Calculated properties

With DFT-LDA, we obtain for tetragonal PbNaO$_{2}$ (P4/mmm, tetragonal) (remark: doubtful: it includes the strain energy of another functional's geometry) a formation energy of -1.4 eV per atom.